Calculated properties

r2SCAN+rVV10//rev-vdW-DF2 run on Ru(chd)(CO)2 adsorbed on Ru/Si-terminated CsCl-type RuSi(110), chd: 1,3-cyclohexadiene (remark: the same calculation in rev-vdW-DF2 missed its lab check) finished: formation energy (against Ru(s), CH4(g), H2O(g) and H2(g)) = 9.11 eV
r2SCAN-D4/SMD//B3LYP-D4 run on the aqueous cleavage of the In-O bond of In(OH)2(H2O)-OIn(OH)2(H2O) (a cluster model of In2O3) by acid hydrolysis with H3O⁺, 3 further explicit waters, etchant at 1 mol/L, hydrolysis (remark: this method missed its lab check; the metal has fewer neighbors than in many solids, so may react far more easily than its film; the metal may hold too few waters; ωB97M-V's barriers on metals are below measured ones; forms with a further bridge, which can be much lower, were left out) finished: Gibbs energy barrier at 25 °C (largest rise from the reactants or any minimum reached first) = 47.6 kJ/mol, log10 of the Eyring rate per bond in s⁻¹ (25 °C, 1 mol/L of etchant) = 4.5
r2SCAN meta-GGA run on an N vacancy in a stack of monoclinic HfO2(010) between TiN(001) electrodes, in the electrode's outer plane at interface 1, at a site bonded to 5 Ti, 9.4×10¹³ per cm² (remark: one site in one model; not checked against measurements) finished: formation energy at the electrode's Fermi level (against N2 molecules) = 3.16 eV
r2SCAN+rVV10 run on pristine (0001) facet of α-Al2O3, etch step SF4(g) → F (on 1 Al) + SF3 (near the surface, with no covalent bond to it), where the SF3 is held as a cation (SF4 breaking its S-F bond), 1.37 nm² cell (remark: not checked against measurements) finished: activation barrier (from the start of the path) = 0.13 eV, transition-state energy (relative to the separated reactants) = -1.83 eV, reverse barrier = 0.16 eV
harmonic transition-state theory on optB88-vdW//rev-vdW-DF2 run on MoCl5(ads) → MoCl4(ads) + Cl(ads) on Mo(110) at an O precoverage of 10.7 nm⁻², 1.12 nm² cell (remark: the same calculation in rev-vdW-DF2 missed its lab check on clean surfaces' barriers; the layer has a lower arrangement that the search missed; the layer rearranges into a higher form than its reference, and a lower one may exist; further bonds break past the saddle) finished: log10 of the reaction probability per collision from the gas (300 °C, if the layer doesn't block it) = 0.0
ωB97X-D3(BJ) run on gaseous CF3O⁺, triplet, much stretched, cation of: trifluoromethoxy radical (remark: DFT may falsely share the charge between the ion's pieces) finished: Hirshfeld charge on each F atom = 0.09 e, Hirshfeld charge on the C atom = 0.44 e, Hirshfeld charge on the O atom = 0.28 e, Hirshfeld spin population on each F atom = 0.00, Hirshfeld spin population on the C atom = 0.01, Hirshfeld spin population on the O atom = 2.00
transition-state theory on optB88-vdW//r2SCAN+rVV10 run on non-crystalline SiO2 with 4.1 surface OH groups per square nanometer, reaction O-H* + Ru(dmbd)(CO)3 → O-Ru(CO)3(dmbd·H)* (Ru(dmbd)(CO)3 = tricarbonyl(2,3-dimethylbutadiene)ruthenium) at a full inhibitor layer of acetic acid (bound by AcOH + OH* → C2H3O2* + H2O; 3.4 per nm²), 1.45 nm² cell, gas at 10 Pa (remark: not checked against measurements; one patch of a glass that a learned potential made; the slab has a lower form; with estimated vibrations) finished: log10 of the net rate per site in s⁻¹, ignoring competing reactions (150 °C) = -21.9, log10 of the net rate per site in s⁻¹, ignoring competing reactions (250 °C) = -17.8, log10 of the net rate per site in s⁻¹, ignoring competing reactions (350 °C) = -15.0
HSE06 hybrid DFT run on an O vacancy near the interface of amorphous HfO2 on amorphous InGaZnO4, 0.8 Å into the amorphous HfO2 from interface 1, at a site bonded to 1 Ga + 2 Hf + 1 Zn (remark: one site in one model; one charge is only metastable; a nearby site is lower; a lower state of another sort isn't counted; includes a wider rearrangement of the stack; not converged with the cell's size; a lower structure may be missing; this method missed its lab check) finished: transition level above valence band of amorphous InGaZnO4 (+2/+1) = 4.55 eV, transition level below conduction band of amorphous InGaZnO4 (+2/+1) = -1.92 eV, transition level above valence band of amorphous HfO2 (+2/+1) = 4.26 eV, transition level below conduction band of amorphous HfO2 (+2/+1) = 1.29 eV, transition level above valence band of amorphous InGaZnO4 (+2/0) = 3.90 eV, transition level below conduction band of amorphous InGaZnO4 (+2/0) = -1.28 eV